Simulation summary

| formula | case | method | atomic volume [Å3/atom] |
|---|---|---|---|
| zinc blende AlP | under 8 GPa | DFT-PBEsol | 18.9 |